Crystal & Symmetry & System & Functional & Remark & Result \\
\hline
Si–N bond-breaking reaction between H$_2$PO$_4$⁻ and a cluster mimicking silicon nitride (Si(NH$_2$)$_2$F-NHSiH$_3$) under aqueous conditions & - & 3 further explicit waters, etchant at 1 mol/L, associative path & r2SCAN-D4/SMD//B3LYP-D4 & this method missed its lab check; the change with temperature is unreliable; probably overstates the barrier, as another protonated group would leave first; rough, as its top isn't a saddle; B3LYP-D4 and ωB97M-V disagree, so the saddle may be misplaced; ωB97M-V's Si-N barriers are far below those from measured etch rates & log10 of the per-bond transition state theory rate in s⁻¹ at 80 °C in 1 M etchant 4.2; log10 of the per-bond transition state theory rate in s⁻¹ at 160 °C in 1 M etchant 6.0 \\
the reaction SiClN(C(CH3)(NCH(CH3)2))(CH(CH3)2)* → iPr-amd* + SiCl* on Ni/Si-terminated NiSi(010) (axes b < a < c) & - & iPr-amd: N,N'-diisopropylacetamidinate & rev-vdW-DF2 & the surface itself rearranges & breaking N-Si bond distance at the TS 2.25 Å; absolute value of the transition-state imaginary frequency, frozen slab 52 cm^-1; net Bader charge of the adsorbate at the transition state -0.70 e; ZPE correction to E$_a$,fwd -0.04 eV \\
Mo atom inserted into amorphous SrTiO$_3$ & - & mean over cells' lowest sites & HSE06 on r2SCAN geometries & not checked against measurements; a learned potential made the glass; an electronic state is unsure & (1+/0) thermodynamic transition level above the valence band edge 3.69 eV \\
HfZrO4 & Pc & C on O's site next to La on Hf's site, polar orthorhombic phase, Hf and Zr in alternate (001) planes, charge 0, spin 1/2, on the O site with 2 Hf and 2 Zr at a mean 2.19 Å, about C1 symmetry, nucleus: Zr with 7 O at 2.00 to 2.58 Å and 1 C at 2.15 Å, 2.15 Å from the atom with the most spin & PBEsol on HSE06 geometries & this charge is never the stable one; the isotropic part is numerically unsure by about 3 MHz; the isotropic part lacks core polarization & isotropic hyperfine parameter a for zirconium-91 8.56 MHz \\
Ga$_2$O$_3$ (amorphous) & - & Ga atom (with a share of the trapped electrons; neighbours O at 1.94, 1.96, 2.02 and 2.02 Å; nearest metal Ga at 2.42 Å; 3.49 Å from the defect) at an O vacancy holding one H (charge -1; as H on metal; the missing O was bonded to 3 Ga; nearest metals Ga at 1.9 Å, Ga at 2.0 Å, Ga at 2.2 Å, Ga at 3.0 Å and Ga at 3.2 Å) & r2SCAN & a learned potential made the glass; metals trap two of the electrons & additional s electron count in the atom's sphere compared with its defect-free value 0.13 \\
perovskite (BaTiO$_3$)_8 containing 4 Ba-site Bi and 4 Ti-site Sc & - & one quasi-random cell, stress-free & r2SCAN+rVV10 & not checked against measurements & energy with respect to 0.5 BaTiO$_3$ + 0.5 BiScO$_3$ in their perovskite phases 82.9 meV per formula unit \\
Mg monomer at an A step (square microfacet) on Hf(0001) & - & - & PBEsol & the same calculation in r2SCAN+rVV10 missed its lab check on metal adatoms & E$_{ad}$ at the lower side of the step edge (isolated-atom reference, negative = stable) -2.372 eV \\
AlN (aluminum nitride) & - & vacancy-vacancy pair (V$_{\mathrm{N}}$–V$_{\mathrm{Al}}$), net spin 0 μB at charge 0 and 1 μB at charge -1 & r2SCAN & a lower electronic state was found; other motions may carry the capture; the carrier moves to other atoms on the way, and a lower barrier may exist; such barriers missed their lab check, and real ones can be far lower & Marcus-theory energy barrier to hole capture, initial charge -1 0.06 eV \\
bond-breaking step N$_2$O* → NO* + N* on oxygen-precovered ruthenium (0001), 9.8 O nm⁻² & - & 1.02 nm² cell & rev-vdW-DF2 & the barrier may be too high, as the path starts above the reactants' lowest state & stretched N–N distance of the dissociating bond in the transition state 1.92 Å; absolute value of the transition-state imaginary frequency, frozen slab 41 cm^-1; net Bader charge of the adsorbate at the transition state -0.55 e; ZPE correction to E$_a$,fwd -0.06 eV \\
N,N'-dimethylacetamidinate detachment step Al(N(CH$_3$)$_2$)2(Me-amd)(ad) → Al(N(CH$_3$)$_2$)2(ad) + Me-amd(ad) on the Al/Ru-terminated (110) facet of RuAl & - & Me-amd: N,N'-dimethylacetamidinate & rev-vdW-DF2 & this method missed its lab check & E$_{TS}$ − E$_{IS}$, with the adsorbed reactant as initial state 0.31 eV; transition-state level on the energy profile, with the gas-phase reactant as zero -2.38 eV \\
clean Si(001)-2×1, strained by +3.0% in its plane & - & neutral N atom on Si's site, 2.51 nm² cell & RPBE//r2SCAN+rVV10 & r2SCAN+rVV10 missed its lab check; a bare dimer is flat rather than buckled in some state; includes a rearrangement of the surface; on this stretched face a flat dimer may be lower; the dopant has lost some of that site's bonds & energy change on moving the atom from the ninth to the second layer -1.33 eV \\
amorphous Al$_2$O$_3$ with 7.2 OH groups/nm² & - & N atom (in C16H41N4Ta; bonded to H, 2 C and Ta) of reacted Ta(NtBu)(NEt2)3 (turned into C16H41N4Ta (with H2 from the slab, on O)), coverage 0.45 per nm² & r2SCAN ΔSCF on r2SCAN+rVV10 geometries & its lab check passed, but had no case like this; one small patch, and a learned potential made the glass; the surface is metastable, as it has a lower form; other products may be lower & binding energy E$_b$ of the nitrogen 1s level with respect to the vacuum level of the surface without adsorbates (calibrated to one measured line) 404.92 eV \\